| crystal | system | method | remark | isotropic hyperfine interaction with the ²⁹Si nucleus [MHz] | ²⁹Si anisotropic hyperfine parameter b (with A∥ = a + 2b) [MHz] |
|---|---|---|---|---|---|
| silicon (Si) | Ge_Si–Hᵢ center, charge 0, spin 1/2, about C3v symmetry, nucleus: Si with 4 Si at 2.33 to 2.36 Å, 3.52 Å from the atom with the most spin, mean of 3 alike | HSE06 | this charge is never the stable one; probably depends on the cell's size; rough, as it's sensitive to the k-mesh; the isotropic part lacks core polarization | -9.65 | 0.61 |